Within DFT-LDA, sodium- and aluminum-codoped wurtzite ZnO, with 16.7% and 16.7% of cation sites occupied, respectively (zero stress, one Zn₃₂Na₈Al₈O₄₈ special quasirandom structure (SQS)) (remark: not checked against measurements) is found to have a squared thickness-mode coupling factor k_t² of 9.6 %.
B4 Al₀.₇₅Sc₀.₂₅N with 4.17% As occupancy of the anion site (zero stress, one Al₃₆Sc₁₂N₄₆As₂ special quasirandom structure (SQS)) was studied in r²SCAN+rVV10 (remark: this method missed its lab check), where its squared thickness-mode coupling factor k_t² equals 11.6 %.